Calculated properties

compound, functional, remark, work of separation per unit area [J/m2]
P63/mmc Zn(0001) on P-31m SrSb2O6(11-20), r2SCAN+rVV10, this method failed a lab check: work of separation, 1.33
P213 CoSi(100) on Amm2 BaTiO3(100), r2SCAN+rVV10, this method failed a lab check: work of separation, 1.49